Calculated properties

Ba2AsCl [#166]
functional: r²SCAN+rVV10
D_calc: 4.45 g cm⁻³
E_hull (compound itself excluded from the hull): -17 meV per atom
E_coh per atom: 4.24 eV atom⁻¹

TlGaCl4 [I41/a]
functional: GGA-PBE
D_calc: 3.57 g cm⁻³
E_hull (compound itself excluded from the hull): 7 meV per atom
E_coh per atom: 2.92 eV atom⁻¹

Ca2(O2)3 [#167]
functional: r²SCAN
D_calc: 2.95 g cm⁻³
E_hull (compound itself excluded from the hull): 155 meV per atom
E_coh per atom: 4.12 eV atom⁻¹
N(EF): 0.29 per eV per atom

Sc2ZnGa [#123]
functional: r²SCAN
D_calc: 5.05 g cm⁻³
E_hull (compound itself excluded from the hull): 14 meV per atom
E_coh per atom: 3.64 eV atom⁻¹
N(EF): 0.62 per eV per atom

Ni7O8 [#225]
functional: r²SCAN
D_calc: 6.36 g cm⁻³
E_hull (compound itself excluded from the hull): -10 meV per atom
E_coh per atom: 4.84 eV atom⁻¹

LuHf2TaO8 [#36]
functional: GGA-PBEsol
D_calc: 10.21 g cm⁻³

Cs2PtP2 [#63]
functional: GGA-PBE
D_calc: 5.23 g cm⁻³
E_hull (compound itself excluded from the hull): -133 meV per atom
E_coh per atom: 3.35 eV atom⁻¹

CoRhBe2 [#225]
functional: GGA-PBEsol
D_calc: 7.86 g cm⁻³
N(EF): 0.76 per eV per atom

FrBaBiO4 [I4mm]
functional: r²SCAN
D_calc: 7.76 g cm⁻³

Y2Fe3Os [#166]
functional: GGA-PBE
D_calc: 8.93 g cm⁻³
E_hull (compound itself excluded from the hull): -18 meV per atom
E_coh per atom: 5.41 eV atom⁻¹
N(EF): 0.69 per eV per atom

Ca3PtI4 [#164]
functional: r²SCAN+rVV10
D_calc: 4.81 g cm⁻³
E_hull (compound itself excluded from the hull): 107 meV per atom
E_coh per atom: 3.83 eV atom⁻¹

Cs3AuPb4 [#115]
functional: r²SCAN+rVV10
D_calc: 6.64 g cm⁻³
E_hull (compound itself excluded from the hull): 32 meV per atom
E_coh per atom: 2.66 eV atom⁻¹

Lu2O2Se (lutetium oxyselenide) [#164]
functional: r²SCAN
D_calc: 9.45 g cm⁻³
E_hull (compound itself excluded from the hull): -75 meV per atom
E_coh per atom: 6.72 eV atom⁻¹

CsFeF3 [#2]
functional: r²SCAN+U
D_calc: 4.87 g cm⁻³
E_hull (compound itself excluded from the hull): -15 meV per atom

CsAuBr2 [#15]
functional: r²SCAN+rVV10
D_calc: 5.59 g cm⁻³
E_coh per atom: 2.99 eV atom⁻¹

NaCuMn2O6 [#63]
functional: r²SCAN+rVV10
D_calc: 4.14 g cm⁻³
E_hull (compound itself excluded from the hull): 13 meV per atom
E_coh per atom: 4.66 eV atom⁻¹

gamma-CuI [F-43m]
functional: r²SCAN+rVV10
D_calc: 5.91 g cm⁻³
E_coh per atom: 2.96 eV atom⁻¹
expt.: density 5.62 g/cm³ (marshite, 298 K), cohesive energy 2.65 eV per atom

ScVO4 (scandium vanadate) [#63]
functional: r²SCAN
D_calc: 3.40 g cm⁻³
E_hull (compound itself excluded from the hull): 13 meV per atom
E_coh per atom: 6.47 eV atom⁻¹
expt.: ScVO4 (I41/amd): density 3600 kg/m³, or 3.6 g/cm³

Mn2Cd4Sb2Te3 [#156]
functional: r²SCAN+rVV10
D_calc: 5.74 g cm⁻³
E_hull (compound itself excluded from the hull): 80 meV per atom
E_coh per atom: 2.59 eV atom⁻¹
N(EF): 0.03 per eV per atom

V2O5 (vanadium pentoxide) [#164], nonmagnetic calculation
functional: r²SCAN
D_calc: 2.25 g cm⁻³
E_coh per atom: 5.78 eV atom⁻¹
expt.: V2O5 (Pmmn): cohesive energy 5.56 eV per atom; V2O5 (shcherbinaite, Pmmn): density 3.36 g/cm³ (synthetic)

Th2Fe15Al2 [#166]
functional: r²SCAN
D_calc: 8.26 g cm⁻³
E_hull (compound itself excluded from the hull): 51 meV per atom
E_coh per atom: 4.72 eV atom⁻¹
N(EF): 0.76 per eV per atom

(H3O)2ThBr6 [#150]
functional: r²SCAN+rVV10
D_calc: 3.73 g cm⁻³
E_hull (compound itself excluded from the hull): 59 meV per atom
E_coh per atom: 3.48 eV atom⁻¹

FeOBr (iron oxybromide) [#29]
functional: r²SCAN+U+rVV10
D_calc: 3.86 g cm⁻³
E_hull (compound itself excluded from the hull): 96 meV per atom

Hf2TaW2C5 [#139]
functional: r²SCAN
D_calc: 14.23 g cm⁻³
E_hull (compound itself excluded from the hull): 212 meV per atom
E_coh per atom: 7.92 eV atom⁻¹
N(EF): 0.34 per eV per atom